formula & case & method & remark & transition level above valence band of In0.5Ga0.5As (+1/0) [eV] & transition level below conduction band of In0.5Ga0.5As (+1/0) [eV] & transition level above valence band of amorphous Al2O3 (+1/0) [eV] & transition level below conduction band of amorphous Al2O3 (+1/0) [eV] & transition level above valence band of In0.5Ga0.5As (+1/-1) [eV] & transition level below conduction band of In0.5Ga0.5As (+1/-1) [eV] \\
\hline
interstitial H near the interface of Al2O3 on cation-terminated In0.5Ga0.5As(001) & 4.4 Å into the amorphous Al2O3 from interface 1, the upper cation-terminated (001) face of In0.5Ga0.5As against Al2O3, bonded to 1 O at charge +1, bonded to 1 Al at charge -1 & HSE06 & one site in one model; one charge is only metastable; not converged with the cell's size; its depth differs with its charge; this method missed its lab check & 3.76 & -3.24 & 5.94 & -0.50 & 1.53 & -1.02 \\